First-principles data

Calculations on a vacancy of O next to a vacancy of O in rutile GeO2 (P42/mnm) (charge +1, spin 1/2, about C2h symmetry, nucleus: O with 3 Ge at 1.85 to 1.95 Å, 3.14 Å from the atom with the most spin, mean of 4 alike) with HSE06 yield an oxygen-17 hyperfine interaction tensor eigenvalue closest to zero of -8.52 MHz, a ¹⁷O HFC principal value Aii (second largest in magnitude) of -8.66 MHz, a largest-magnitude principal value of the ¹⁷O hyperfine tensor of -14.3 MHz and an A_iso^core(¹⁷O) of 1.21 MHz.
With HSE06, we obtain for Hf_Y in bixbyite Y₂O₃ (charge 0, spin 1/2, on the Y site with 6 O at a mean 2.28 Å, about C1 symmetry, nucleus: O with 4 Y at 2.22 to 2.29 Å, 2.24 Å from the atom with the most spin) an oxygen-17 hyperfine interaction tensor eigenvalue closest to zero of -11.6 MHz, a ¹⁷O HFC principal value Aii (second largest in magnitude) of -12.0 MHz, a largest-magnitude principal value of the ¹⁷O hyperfine tensor of -22.5 MHz and an A_iso^core(¹⁷O) of 2.22 MHz.
With HSE06, we obtain for N on O's site next to a vacancy of Mg in MgO (Fm-3m) (charge 0, spin 1/2, about Cs symmetry, nucleus: O with 1 N at 1.42 Å and 3 Mg at 1.99 to 2.29 Å, 1.42 Å from the atom with the most spin) (remark: this charge is never the stable one) an oxygen-17 hyperfine interaction tensor eigenvalue closest to zero of 11.9 MHz, a ¹⁷O HFC principal value Aii (second largest in magnitude) of 14.7 MHz, a largest-magnitude principal value of the ¹⁷O hyperfine tensor of -93.5 MHz and an A_iso^core(¹⁷O) of 27.8 MHz.
Calculations on the Y_Hf–Ti_Hf center in hafnon (HfSiO₄) (charge 0, spin 1/2, about C1 symmetry, nucleus: O with 1 Si at 1.62 Å and 2 Hf at 2.20 to 2.26 Å, 4.53 Å from the atom with the most spin) with HSE06 yield an oxygen-17 hyperfine interaction tensor eigenvalue closest to zero of 2.39 MHz, a ¹⁷O HFC principal value Aii (second largest in magnitude) of 2.48 MHz, a largest-magnitude principal value of the ¹⁷O hyperfine tensor of -11.2 MHz and an A_iso^core(¹⁷O) of 3.62 MHz.
Calculations on Ca on Al's site next to Ga on Al's site in α-Al2O3 (R-3c) (charge 0, spin 1/2, about C1 symmetry, nucleus: O with 4 Al at 1.86 to 1.99 Å, 2.56 Å from the atom with the most spin) with HSE06 yield an oxygen-17 hyperfine interaction tensor eigenvalue closest to zero of 1.43 MHz, a ¹⁷O HFC principal value Aii (second largest in magnitude) of 1.47 MHz, a largest-magnitude principal value of the ¹⁷O hyperfine tensor of -19.0 MHz and an A_iso^core(¹⁷O) of 5.45 MHz.
Calculations on the Nb_Zr–Hf_Zr center in monoclinic ZrO₂ (charge -1, spin 1, about C1 symmetry, nucleus: O with 2 Zr at 2.01 to 2.09 Å and 1 Nb at 2.14 Å, 2.14 Å from the atom with the most spin) with HSE06 yield an oxygen-17 hyperfine interaction tensor eigenvalue closest to zero of 0.57 MHz, a ¹⁷O HFC principal value Aii (second largest in magnitude) of 3.30 MHz, a largest-magnitude principal value of the ¹⁷O hyperfine tensor of 6.02 MHz and an A_iso^core(¹⁷O) of 0.92 MHz.
With HSE06, we obtain for In_Hf in polar orthorhombic HfO₂ (Pca2₁) (charge +1, spin 1, about C1 symmetry, nucleus: O with 2 Hf at 2.03 to 2.14 Å, 1 O at 2.34 Å and 1 In at 2.44 Å, 2.97 Å from the atom with the most spin) (remark: a lower, rearranged state exists; the electron may be partly the host's own) an oxygen-17 hyperfine interaction tensor eigenvalue closest to zero of 19.8 MHz, a ¹⁷O HFC principal value Aii (second largest in magnitude) of 21.2 MHz, a largest-magnitude principal value of the ¹⁷O hyperfine tensor of -105 MHz and an A_iso^core(¹⁷O) of 36.0 MHz.
With HSE06, we obtain for the Zr_Si–C_Si center in alpha-quartz SiO₂ (P3₂21) (charge +1, spin 1/2, about C1 symmetry, nucleus: O with 1 Si at 1.68 Å, with the most spin) an oxygen-17 hyperfine interaction tensor eigenvalue closest to zero of 90.0 MHz, a ¹⁷O HFC principal value Aii (second largest in magnitude) of 91.9 MHz, a largest-magnitude principal value of the ¹⁷O hyperfine tensor of -310 MHz and an A_iso^core(¹⁷O) of 112 MHz.